{"formula": "cubic FeCo3O4", "sg": "Pm-3m", "xc": "r2SCAN meta-GGA", "shear modulus [GPa]": 66, "Young's modulus [GPa]": 177}